LiFe₂O₂(BO₃) (P2/m) / r²SCAN+U / maximum atomic magnetic moment μ_max 3.99 μB / saturation magnetisation μ_0M_s 0.00 T / energy change from FM to the most stable non-FM ordering -113 meV per magnetic atom
SrCd₂P₂ (P3̄m1) / DFT-r2SCAN / formation energy -0.75 eV/atom
tantalum oxide nitride (Pca2₁), no spin / DFT-PBE / ρ 11.02 g/cm³ / E_coh 7.36 eV/atom
K₂BeZnP₂ (P6̄m2) / r²SCAN+rVV10 / formation energy -0.54 eV/atom
La₃Pt₂ (P4/mbm) / DFT-PBE / magnetic moment 0.00 μB/atom
AgFeCl₆ (P2/m) / r²SCAN+U / magnetic moment 0.00 μB/atom
distorted rutile CrF2 (P21/c) / DFT-PBE / ρ 3.57 g/cm³ / formation energy with respect to competing phases 139 meV per atom / E_coh 4.36 eV/atom [experimental value: density 3.79 g/cm³ (298 K), cohesive energy 4.75 eV per atom (heats of formation)]
Tl₂HgSnS₄ (I4̄2m) / r²SCAN+rVV10 / atomic volume 25.5 Å3/atom
Nb7O12 (R-3) / DFT-r2SCAN / atomic volume 12.9 Å3/atom
NiMnTiO₄ (Imma) / DFT-r2SCAN / ρ 4.93 g/cm³ / formation energy with respect to competing phases 15 meV per atom / E_coh 5.76 eV/atom
Zn₂Ru₅Se₁₀S₂ (Pca2₁) / DFT-HSE06 / calculated minimum direct energy gap 1.27 eV
YScCl₃ (C2/m) / HSEsol / atomic volume 23.3 Å3/atom